{"compound": "a 4-atom Cu cluster on hydroxylated monoclinic HfO2(-111), with 2.3 terminal OH and 2.3 bridging OH per nm²", "system": "lowest heaped or upright form", "method": "r2SCAN+rVV10", "shortest intracluster Cu–Cu distance [angstrom]": 2.18, "shortest interatomic distance to O in the surface [angstrom]": 1.88, "net Bader charge of the cluster [e]": 0.14, "net Hirshfeld spin moment of the cluster [μ_B]": 0.0, "adhesion energy relative to the free cluster frozen in its supported geometry (positive = bound) [eV]": 3.41}
{"compound": "Cu cluster with 5 atoms on a free-standing MoS2 single layer containing V_S at one in 16 top S sites", "system": "lowest-energy non-flat-lying structure", "method": "r2SCAN+rVV10", "shortest intracluster Cu–Cu distance [angstrom]": 2.32, "shortest interatomic distance to S in the surface [angstrom]": 2.18, "net Bader charge of the cluster [e]": 0.77, "net Hirshfeld spin moment of the cluster [μ_B]": 0.2, "adhesion energy relative to the free cluster frozen in its supported geometry (positive = bound) [eV]": 5.82}
{"compound": "a 6-atom Cu cluster on TiN(111), with a full layer of O in the places of the next N, and H on one O in three", "system": "lowest heaped or upright form", "method": "r2SCAN+rVV10", "remark": "an idealized termination", "shortest intracluster Cu–Cu distance [angstrom]": 2.31, "shortest interatomic distance to O in the surface [angstrom]": 1.87, "net Bader charge of the cluster [e]": 0.57, "net Hirshfeld spin moment of the cluster [μ_B]": 0.3, "adhesion energy relative to the free cluster frozen in its supported geometry (positive = bound) [eV]": 3.69}
{"compound": "a 4-atom Cu cluster on bare Si0.5Ge0.5(100), with buckled dimers (p(2×2))", "system": "lowest flat-lying form", "method": "r2SCAN+rVV10", "shortest intracluster Cu–Cu distance [angstrom]": 2.37, "shortest interatomic distance to Si in the surface [angstrom]": 2.37, "net Bader charge of the cluster [e]": 0.29, "net Hirshfeld spin moment of the cluster [μ_B]": 0.0, "adhesion energy relative to the free cluster frozen in its supported geometry (positive = bound) [eV]": 7.55}
{"compound": "Cu 6-mer on clean Ge(100) reconstructed p(2×2) with buckled dimers", "system": "lowest-energy non-flat-lying structure", "method": "r2SCAN+rVV10", "remark": "an atom lies within the surface", "shortest intracluster Cu–Cu distance [angstrom]": 2.38, "shortest interatomic distance to Ge in the surface [angstrom]": 2.37, "net Bader charge of the cluster [e]": 0.34, "net Hirshfeld spin moment of the cluster [μ_B]": 0.0, "adhesion energy relative to the free cluster frozen in its supported geometry (positive = bound) [eV]": 10.33}
{"compound": "6-atom Cu nanocluster on a single-layer 1T-HfS2 nanosheet", "system": "lowest-energy non-flat-lying structure", "method": "r2SCAN+rVV10", "shortest intracluster Cu–Cu distance [angstrom]": 2.32, "shortest interatomic distance to S in the surface [angstrom]": 2.23, "net Bader charge of the cluster [e]": 1.23, "net Hirshfeld spin moment of the cluster [μ_B]": 0.0, "adhesion energy relative to the free cluster frozen in its supported geometry (positive = bound) [eV]": 4.97}
{"compound": "Cu_4/RuO2(110) (clean surface)", "system": "lowest-energy non-flat-lying structure", "method": "DFT-PBEsol", "remark": "the slab's magnetism may be an artefact", "shortest intracluster Cu–Cu distance [angstrom]": 2.29, "shortest interatomic distance to O in the surface [angstrom]": 1.85, "net Bader charge of the cluster [e]": 1.22, "net Hirshfeld spin moment of the cluster [μ_B]": 0.0, "adhesion energy relative to the free cluster frozen in its supported geometry (positive = bound) [eV]": 6.35}
{"compound": "a 6-atom Cu cluster on β-Si3N4(0001) with 6.0 Si-H and 6.0 NH per nm²", "system": "lowest flat-lying form", "method": "r2SCAN+rVV10", "remark": "the flat form isn't level", "shortest intracluster Cu–Cu distance [angstrom]": 2.29, "shortest interatomic distance to H in the surface [angstrom]": 1.66, "net Bader charge of the cluster [e]": -0.04, "net Hirshfeld spin moment of the cluster [μ_B]": 0.0, "adhesion energy relative to the free cluster frozen in its supported geometry (positive = bound) [eV]": 2.16}
{"compound": "copper cluster containing 3 atoms, supported on aluminum(111)", "system": "lowest-energy non-flat-lying structure", "method": "r2SCAN+rVV10", "shortest intracluster Cu–Cu distance [angstrom]": 2.31, "shortest interatomic distance to Al in the surface [angstrom]": 2.40, "net Hirshfeld spin moment of the cluster [μ_B]": 0.0, "adhesion energy relative to the free cluster frozen in its supported geometry (positive = bound) [eV]": 5.27}
{"compound": "Cu_5 on Si(111):CH3, one CH3 per outermost Si atom", "system": "most stable isomer lying flat on the surface", "method": "r2SCAN+rVV10", "remark": "may include a change of the surface itself; the program warned about an electronic state; the flat form may be barely stable, or a saddle", "shortest intracluster Cu–Cu distance [angstrom]": 2.30, "shortest interatomic distance to H in the surface [angstrom]": 2.36, "net Bader charge of the cluster [e]": 0.07, "net Hirshfeld spin moment of the cluster [μ_B]": 0.8, "adhesion energy relative to the free cluster frozen in its supported geometry (positive = bound) [eV]": 0.80}
{"compound": "Cu_5/α-cristobalite SiO2(101), F coverage 4.9 per nm²", "system": "lowest-energy non-flat-lying structure", "method": "r2SCAN+rVV10", "shortest intracluster Cu–Cu distance [angstrom]": 2.30, "shortest interatomic distance to O in the surface [angstrom]": 2.05, "net Bader charge of the cluster [e]": 0.09, "net Hirshfeld spin moment of the cluster [μ_B]": 1.0, "adhesion energy relative to the free cluster frozen in its supported geometry (positive = bound) [eV]": 0.90}
{"compound": "supported Cu_3 cluster on Mo(110) with a half-monolayer (2×1) adlayer of O in 3-fold hollows", "system": "most stable isomer lying flat on the surface", "method": "r2SCAN+rVV10", "shortest intracluster Cu–Cu distance [angstrom]": 2.49, "shortest interatomic distance to Mo in the surface [angstrom]": 2.47, "net Bader charge of the cluster [e]": -0.14, "net Hirshfeld spin moment of the cluster [μ_B]": 0.0, "adhesion energy relative to the free cluster frozen in its supported geometry (positive = bound) [eV]": 6.69}
{"compound": "a 6-atom Cu cluster on hydroxylated α-Al2O3(0001), with 15.3 bridging OH per nm²", "system": "lowest heaped or upright form", "method": "r2SCAN+rVV10", "shortest intracluster Cu–Cu distance [angstrom]": 2.31, "shortest interatomic distance to O in the surface [angstrom]": 2.00, "net Bader charge of the cluster [e]": 0.01, "net Hirshfeld spin moment of the cluster [μ_B]": 0.0, "adhesion energy relative to the free cluster frozen in its supported geometry (positive = bound) [eV]": 3.53}
{"compound": "a 3-atom Cu cluster on Cu(100)", "system": "lowest flat-lying form", "method": "r2SCAN+rVV10", "shortest intracluster Cu–Cu distance [angstrom]": 2.46, "shortest interatomic distance to Cu in the surface [angstrom]": 2.38, "net Bader charge of the cluster [e]": -0.11, "net Hirshfeld spin moment of the cluster [μ_B]": 0.0, "adhesion energy relative to the free cluster frozen in its supported geometry (positive = bound) [eV]": 7.80}
{"compound": "a 6-atom Cu cluster on Co(0001)", "system": "lowest flat-lying form", "method": "RPBE", "shortest intracluster Cu–Cu distance [angstrom]": 2.53, "shortest interatomic distance to Co in the surface [angstrom]": 2.47, "net Bader charge of the cluster [e]": -0.14, "net Hirshfeld spin moment of the cluster [μ_B]": 0.3, "adhesion energy relative to the free cluster frozen in its supported geometry (positive = bound) [eV]": 7.09}
{"compound": "α-MoO3(010)-supported Cu_4 cluster (bare support)", "system": "most stable isomer lying flat on the surface", "method": "r2SCAN+rVV10", "remark": "may include a change of the surface itself", "shortest intracluster Cu–Cu distance [angstrom]": 2.58, "shortest interatomic distance to O in the surface [angstrom]": 1.82, "net Bader charge of the cluster [e]": 2.84, "net Hirshfeld spin moment of the cluster [μ_B]": 0.0, "adhesion energy relative to the free cluster frozen in its supported geometry (positive = bound) [eV]": 7.34}